Simulation summary

ordered Ga₀.₇₅Al₀.₂₅N (Pm) was studied in r²SCAN, Reuss's bound at 300 K, where its bulk modulus in the Reuss approximation at T = 300 K from the r2SCAN meta-GGA equals 194.8 GPa.